DFT-r2SCAN gives AlPd4Pt4 (I4/mmm) a states at the Fermi level per eV per atom of its element (Pd 4d) of 1.04, a states at the Fermi level per eV per atom of its element (Pt 5d) of 1.22 and a states at the Fermi level per eV per atom of its element (Al 3p) of 0.15. r2SCAN+rVV10 gives K4Pu3S8Sc (R-3m) a site moments (Sc) of 0.04 μB and a site moments (Pu) of 4.72 μB.